Computed values

harmonic transition-state theory on rev-vdW-DF2 predicts that the reaction Ru(dmpd)* → Ru(CH3C(CH2)CHC(CH2)CH2)* + H* on Ru(10-15) (dmpd: 2,4-dimethylpentadienyl) (remark: this method missed its lab check on barriers) has a decadic logarithm of the forward rate coefficient in s⁻¹ at 200 °C of 7.6, a decadic logarithm of the forward rate coefficient in s⁻¹ at 300 °C of 8.5, a decadic logarithm of the forward rate coefficient in s⁻¹ at 400 °C of 9.1 and a log10 k_b (s⁻¹ per site, unit coverages) at 300 °C of 5.8.
harmonic transition-state theory on rev-vdW-DF2 gives MoO2Cl2(ads) → MoO2Cl(ads) + Cl(ads) on Mo(110) at a H precoverage of 5.3 nm⁻² (1.12 nm² surface supercell) (remark: this method missed its lab check on clean surfaces' barriers; it may split as it lands; may be too fast, as any rise to the separated fragments isn't counted) a decadic logarithm of the forward rate coefficient in s⁻¹ at 200 °C of 8.3, a decadic logarithm of the forward rate coefficient in s⁻¹ at 300 °C of 9.1 and a decadic logarithm of the forward rate coefficient in s⁻¹ at 400 °C of 9.6.
harmonic transition-state theory on r2SCAN+rVV10//rev-vdW-DF2 predicts that Rh(CH2CHCH2)* → Rh* + CH2CHCH2* on the Rh(111) surface (remark: the same calculation in rev-vdW-DF2 missed its lab check on barriers; the slab's lower magnetic state isn't used) has a decadic logarithm of the forward rate coefficient in s⁻¹ at 200 °C of 9.0, a decadic logarithm of the forward rate coefficient in s⁻¹ at 300 °C of 9.5, a decadic logarithm of the forward rate coefficient in s⁻¹ at 400 °C of 9.8 and a log10 k_b (s⁻¹ per site, unit coverages) at 300 °C of 10.5.
harmonic transition-state theory on r2SCAN+rVV10//rev-vdW-DF2 gives the reaction SiF2I* → SiFI* + F* on Ni/Si-terminated NiSi(111) (remark: the same calculation in rev-vdW-DF2 missed its lab check on barriers) a decadic logarithm of the forward rate coefficient in s⁻¹ at 200 °C of 3.5, a decadic logarithm of the forward rate coefficient in s⁻¹ at 300 °C of 5.0 and a decadic logarithm of the forward rate coefficient in s⁻¹ at 400 °C of 6.2.